Calculated properties

| crystal | symmetry | case | theory | remark | result |
|---|---|---|---|---|---|
| beta-gallium oxide | C2/m | substitutional In impurity at the Ga site adjacent to a substitutional Zn impurity at the Ga site, charge -1, on the Ga site with 6 O at 1.94 to 2.07 Å, atom: O with 2 Ga at 1.84 to 2.01 Å, 1 In at 2.12 Å and 1 Zn at 2.21 Å, 2.1 Å from the defect | HSE06 ΔSCF on r2SCAN geometries | such values missed their lab check | core-level O 1s binding-energy shift (relative to the same site in the perfect crystal) -0.79 eV; core-level O 1s binding-energy shift (relative to the mean over O's sites in the perfect crystal) -0.69 eV |
| amorphous Hf2Si2O5N2 network | - | reaction Hf-N + HCl → Hf-Cl + H-N of one molecule with one Hf-N bond, at one 2.12 Å bond picked for a low transition state, with the attacked Hf bonded to 3 O and 2 N, and the leaving N to 1 Si and 2 Hf at angles of 99° and 135° to the bond, in the product | r2SCAN+rVV10 | a learned potential made the glass; the attacked bond doesn't fully break | Bader charge of the attacked Hf 2.56 e; Bader charge of the leaving N -1.75 e; Bader charge of the molecule's Cl -0.71 e; Bader charge of the transferred H 0.39 e |
| bare (-111) surface of monoclinic HfO2 | - | surface Hf atom (bonded to 6 O, and to F of the adsorbate; 1.1 Å below the adsorbate-free surface's top heavy atom) beside intact adsorbed CHF3, surface coverage 0.76 nm⁻² | r2SCAN on r2SCAN+rVV10 geometries | - | Bader charge of Hf (ground state) 2.64 e; Bader charge of Hf (with the core hole, counting its charge) 2.78 e |
| OH-terminated α-cristobalite SiO2(101) bearing 4.9 single Si–OH groups per square nanometer | - | surface O atom (bonded to H and Si, and to Ga of the adsorbate; donating an H bond to O; 0.1 Å below the adsorbate-free surface's top heavy atom) beside the adsorbed product of the step O-GaCl2* + Sb(SiMe3)3 → O-GaCl(Sb(SiMe3)2)* + SiMe3Cl (earlier: GaCl3 monomer binds at O-H and loses Cl as HCl), surface coverage 0.61 nm⁻² | r2SCAN ΔSCF on r2SCAN+rVV10 geometries | its lab check passed, but had no case like this; the product may have lower forms; less sure, as electrons probably drifted into a level that the hole pulls down | core-level O 1s binding energy (from the vacuum level of the adsorbate-free surface, calibrated to one measured line) 539.19 eV; core-level O 1s binding-energy shift (relative to the substrate's own line) 1.22 eV; final-state (screening) part of the O 1s shift (relative to the substrate's own line) -0.18 eV |
| the gas-phase ligand exchange PtHCl(CO)2 + AlH3 → PtH2(CO)2 + AlH2Cl | - | - | PW6B95-D3(BJ)//ωB97X-D3(BJ) | not checked against measurements | reaction enthalpy at 298 K -117.7 kJ/mol |
| otherwise clean silicon (001)-(2×1) surface whose top atomic layer is germanium | - | reaction SiHCl* → SiH* + Cl* (decomposition of an adsorbed fragment; the group's Cl moves to a surface Ge atom that is three or more bonds from its site) bridging neighbouring atoms of two dimers in one row (Ge and Ge), slab model with a 2.36 nm² lateral cell | transition-state theory on RPBE//r2SCAN+rVV10 | r2SCAN+rVV10 missed its lab check on barriers; the reference surface relaxed to a lower form | log10 of the rate constant of crossing the barrier in s⁻¹ (400 °C) 5.6; log10 of the rate constant of crossing the barrier in s⁻¹ (600 °C) 7.3; log10 of the rate constant of crossing the barrier in s⁻¹ (800 °C) 8.3; log10 of the rate constant of crossing the barrier in s⁻¹ (1000 °C) 9.1 |
| Si(100)-(2×1), with one Cl on each dimer atom | - | surface Si atom (bonded to Cl and 3 Si, and to C of the adsorbate; 1.8 Å below the adsorbate-free surface's top heavy atom) beside intact adsorbed CH2, coverage 0.85 per nm² | PBEsol ΔSCF on r2SCAN+rVV10 geometries | at best metastable, as a reacted form is lower | core-level Si 2p3/2 binding energy (from the vacuum level of the adsorbate-free surface, calibrated to one measured line) 105.62 eV; core-level Si 2p3/2 binding-energy shift (relative to the substrate's own line) 0.61 eV |
| reaction Al(CH3CH(CH2)CH3)(hfac)* → Al(hfac)* + CH3CH(CH2)CH3* on Al/Cu-terminated θ-CuAl2(101) | - | hfac: hexafluoroacetylacetonate | harmonic transition-state theory on rev-vdW-DF2 | this method missed its lab check on barriers | log10 of the forward rate constant in s⁻¹ (200 °C) 3.7; log10 of the forward rate constant in s⁻¹ (300 °C) 5.3; log10 of the forward rate constant in s⁻¹ (400 °C) 6.4; log10 of the backward rate constant in s⁻¹ (300 °C, per site at unit coverages) 9.1 |
| a-In-Ga-O (cation ratio In:Ga = 1:2) | - | Ga atom (bonded to 5 O; 3.22 Å from the defect) at an O vacancy holding one H (charge -1; as H on metal; the missing O was bonded to 1 In and 2 Ga; nearest metals Ga at 1.7 Å, Ga at 1.9 Å, In at 2.2 Å, In at 3.2 Å and Ga at 3.5 Å) | DFT-r2SCAN | such values missed their lab check; a learned potential made the glass; the structure isn't a minimum in HSE06; metals trap two of the electrons, and in HSE06 such forms are almost never as stable as charge +1 | quadrupole coupling C_Q of ⁷¹Ga 17.2 MHz; field-gradient asymmetry η 0.52 |
| reaction Ni(iPr-amd)2(g) + 1/3 Si3H8(g) → NiSi(s) + 2 CH3CH(CH3)NCHCH3(g) + 4/3 CH3CCH(g) + 2 HCN(g) + 11/3 H2(g) | - | iPr-amd: N,N'-diisopropylacetamidinate | rev-vdW-DF2 | this method missed its lab check, putting depositions too far uphill | electronic reaction energy 5.66 eV; reaction free energy with each gas at 1 bar (200 °C) -0.89 eV; reaction free energy with each gas at 1 bar (300 °C) -2.04 eV; reaction free energy with each gas at 1 bar (400 °C) -3.19 eV |
| pristine Mo(110) | - | C atom (bonded to 3 H and C; one of 2 alike) of intact adsorbed HNEt2, surface coverage 0.89 nm⁻² | RPBE ΔSCF on r2SCAN+rVV10 geometries | its lab check passed, but had no case like this | core-level C 1s binding energy (from the Fermi level, calibrated to one measured line) 285.05 eV |
| α-alumina | - | substitutional Ga impurity at the Al site adjacent to a missing O atom, charge +1, spin 1/2, about C1 symmetry, nucleus: O with 3 Al at 1.85 to 1.98 Å and 1 Ga at 2.03 Å, 2.03 Å from the atom with the most spin | r2SCAN on HSE06 geometries | this charge is never the stable one | quadrupole coupling eQVzz/h of ¹⁷O 1.88 MHz; net spin on the atom (in its Voronoi cell) 0.050 electrons |